Computed values

GGA-PBEsol gives rhombohedral Zr3Cu2As2Te2 (R-3m) a volume of 20 Å³ per atom.